SrRhCuAs₂ in I-4m2 | r²SCAN | mean atoms-in-molecules (AIM) basin volume for Sr: 18.6 Å³ | mean atoms-in-molecules (AIM) basin volume for Rh: 19.5 Å³ | mean atoms-in-molecules (AIM) basin volume for Cu: 13.5 Å³ | mean atoms-in-molecules (AIM) basin volume for As: 22.9 Å³
MgCd₅Cl₁₂ in C2/m | r²SCAN+rVV10 | effective electron mass in the a direction: 0.38 m_0 | conduction-band effective mass along b: 0.38 m_0 | electron effective mass perpendicular to the ab plane: 0.48 m_0
TiIrCuGa in F-43m | r²SCAN | number of electrons in occupied 3d states per Ti atom: 2.9 | centroid of the occupied Ti 3d PDOS (EF = 0): -2.45 eV | number of electrons in occupied 5d states per Ir atom: 8.1 | centroid of the occupied Ir 5d PDOS (EF = 0): -3.25 eV | number of electrons in occupied 3d states per Cu atom: 9.7 | centroid of the occupied Cu 3d PDOS (EF = 0): -3.46 eV
LaNi2Cu in R3m | r²SCAN | optical absorption per unit volume of a small spherical particle in water between 400 and 700 nm: 16 μm²/μm³ | optical absorption per unit volume of a small spherical particle in water between 700 and 1350 nm: 5.4 μm²/μm³
Ba₈Zr₃Sb₄O₂₄ in I4/mmm | r²SCAN | nearest-neighbour Sb–O distance: 1.90 Å | nearest-neighbour Zr–O distance: 2.09 Å | nearest-neighbour Ba–O distance: 2.76 Å
C₂₁H₁₅BiO₆ in R3 | HSE | computed energy gap: 4.38 eV
Fe₃NiIr₄ in I4/mmm | r²SCAN | Fe 3d partial density of states at the Fermi level per eV per Fe atom: 0.34 | Ni 3d partial density of states at the Fermi level per eV per Ni atom: 0.61 | Ir 5d partial density of states at the Fermi level per eV per Ir atom: 0.54
Na3Ce2InS6 in C2/m | r²SCAN | number of electrons in occupied 3p states per S atom: 4.8 | occupied S 3p band center relative to the valence band maximum: -3.15 eV
ScTaPt2Sn2 in Pmn21, 119Sn Mössbauer spectrum | r²SCAN | mean isomer shift δ with respect to CaSnO₃ or SnO₂: 1.46 mm/s
Ba₈Bi₅Sb in I-4 | r²SCAN+rVV10 | number of electrons in occupied 5s states per Sb atom: 1.8 | centroid of the occupied Sb 5s PDOS (EF = 0): -7.68 eV | number of electrons in occupied 5p states per Sb atom: 4.8 | centroid of the occupied Sb 5p PDOS (EF = 0): -0.83 eV
La₃Ga₃Ge₂ in Cmcm | r²SCAN | optical reflectivity R at 450 nm: 49 % | optical reflectivity R at 550 nm: 45 % | optical reflectivity R at 633 nm: 47 % | optical reflectivity R at 650 nm: 47 %
Fe₄Te₃Se in P1 | r²SCAN+rVV10 | Se-site Vzz: -2.33 ×10²¹ V/m² | asymmetry parameter η of the Se EFG tensor: 0.63